Calculated properties

Q: What does ωB97X-D3(BJ) give for gaseous GaH(OEt) (name: ethoxohydridogallium)?
A: The r(Ga-H) (center to ligand) is 1.595 Å, the d(Ga–O) is 1.792 Å and the H–Ga–O angle is 113 °.

Q: What does B3LYP-D4/C-PCM give for the second intermediate in the aqueous cleavage of the In-As bond of In(OH)2(H2O)-AsH2 (a cluster model of InAs) by acetic acid (3 further explicit waters, etchant at 1 mol/L, a path on which the metal first binds the new group; at this point: with the bond whole and a new group other than water on the metal)?
A: The distance between the central In and the leaving As is 2.760 Å.

Q: What does transition-state theory on rev-vdW-DF2//r²SCAN+rVV10 give for the reaction [S]* + Mo(NtBu)2(NMe2)2 → NMe2* + [S]Mo(NtBu)2(NMe2)* (Mo(NtBu)2(NMe2)2 = bis(tert-butylimido)bis(dimethylamido)molybdenum) at a full inhibitor layer of butanethiol (bound by BuSH → C4H9* + S* + ½ H2; 2.7 per nm²) on bare tungsten(110) (1.48 nm² supercell, gas pressure 10 Pa) (remark: not checked against measurements; an unconfirmed saddle; with estimated vibrations)?
A: The log10 of the surface reaction rate constant relative to the adsorbed state, k in s⁻¹, T = 250 °C is -6.6.

Q: What does r²SCAN+rVV10 give for the reaction Si-N + H2 → Si-H + H-N of one molecule with one Si-N bond in amorphous Si36N22C28H54 (SiCN:H, [H] = 39 at.%) (lowest located in a site search for this bond type) (remark: barely checked against measurements; the glass is a bond-switching model; probably about 0.2 eV too low, to judge by coupled cluster on molecules; the attacked bond doesn't fully break)?
A: The energy of the transition state with respect to the separated reactants (free molecule and glass) is 1.57 eV.

Q: What does LAK + Boltzmann transport with a constant mean free path give for Chevrel-phase TlMo6S8 (structure optimized with r2SCAN) (remark: not checked against measurements)?
A: The orbital contribution to the transverse MR ratio (3-axis avg., B·λ = 100 T·nm) is 2.6 %, the orbital contribution to the transverse MR ratio (3-axis avg., B·λ = 1000 T·nm) is 58 %, the three-axis-averaged longitudinal orbital magnetoresistance at Bλ = 100 T·nm is 1.6 % and the three-axis-averaged longitudinal orbital magnetoresistance at Bλ = 1000 T·nm is 34 %.

Q: What does CCSD(T)//ωB97X-D3(BJ) give for the gas-phase ion-pair formation e⁻ + SiH3(OSiMe3) → SiH3⁻ + OSiMe3⁺ (rearranged) + e⁻ (remark: not checked against measurements)?
A: The thermochemical threshold E_th(0 K) is 10.19 eV.

Q: What does transition-state theory on HSE06-D3(BJ)//r²SCAN+rVV10 give for the reaction N-H* + MoCl5 → N-MoCl4* + HCl at a full inhibitor layer of acetic acid (bound by AcOH + NH2* → C2H3O2* + NH3; 4.3 per nm²) on non-crystalline Si3N4 with 4.3 surface NH2 and 4.3 surface NH per square nanometer (1.16 nm² supercell, gas pressure 10 Pa) (remark: not checked against measurements; a higher saddle may lie on the way; from a constrained structure, not a true saddle; its edge-sharing tetrahedra may be unusually reactive; one patch of a glass that a learned potential made; the slab has a lower form; with estimated vibrations)?
A: The activation energy of the reaction from the adsorbed state, from the local Arrhenius slope at 400 °C is 0.27 eV, the log10 of the surface reaction rate constant relative to the adsorbed state, k in s⁻¹, T = 400 °C is 11.1 and the log10 of the reaction probability per impingement at T = 400 °C is -1.8.

Q: What does ωB97M-V//ωB97X-D3(BJ) give for the GaF(OH) + F channel of gas-phase GaF2(OH) dissociation (remark: not checked against measurements)?
A: The bond dissociation energy at 0 K is 5.18 eV.

Q: What does PBEsol ΔSCF on r²SCAN+rVV10 geometries give for a C atom (in C7H20HfN3; bonded to 3 H and N; one of 3 alike) of the adsorbed product of the step O-Hf(NEtMe)3* + MeNH2 → O-Hf(NHMe)(NEtMe)2* + HNEtMe (earlier: Hf(NEtMe)4 binds at O-H and loses NEtMe as HNEtMe) on (101)-oriented α-cristobalite SiO2 with a single-silanol surface concentration of 4.9 × 10¹⁴ cm⁻² (surface coverage 0.61 nm⁻²) (remark: its lab check passed, but had no case like this; the product may have lower forms)?
A: The C 1s core-electron binding energy (CEBE) from the adsorbate-free substrate's vacuum level on a scale anchored to one measured line is 290.78 eV.

Task: estimate the r²SCAN+rVV10 result for the reaction MoO2Cl2 → MoO2Cl* + Cl* at a full inhibitor layer of acetylacetone (enol) (bound by Hacac → C5H7O2* + H*; 2.6 per nm²) on clean (001) surface of C54-type TiSi2 (1.57 nm² supercell) (remark: not checked against measurements; other bonds change too; the inhibitors move aside, over an unknown barrier; the slab has a lower form).
Answer: ΔE_rxn (separated reactants → adsorbed products) -1.92 eV

Q: What does r²SCAN on r²SCAN+rVV10 geometries give for a Hf atom (in H2HfO2; bonded to 2 O, and to 2 O of the surface) of the adsorbed product of the step O-H* + O-Hf(OH)3* → (O)2Hf(OH)2* + H2O (earlier: HfCl4 binds at O-H and loses Cl as HCl, then H2O replaces the grafted group's Cl with OH, releasing HCl (three times)) on OH-terminated m-HfO2(-111) (terminal OH: 2.3 nm⁻², bridging OH: 2.3 nm⁻²) (surface coverage 0.76 nm⁻²) (remark: the product may have lower forms)?
A: The Bader charge on Hf in the ground state is 2.54 e, the Bader charge on core-ionised Hf, counting the hole's positive charge is 2.70 e and the adsorbate's uptake of Bader electrons in response to core ionisation (overstates the charge transfer) is 0.55.

Q: What does CCSD(T)//ωB97X-D3(BJ) give for gaseous ZrI3 (name: zirconium triiodide) (remark: not checked against measurements; a ground state's spin is unsure; probably a little low, as the bonds to iodine come out too short)?
A: The negative-ion vertical detachment energy is 1.83 eV.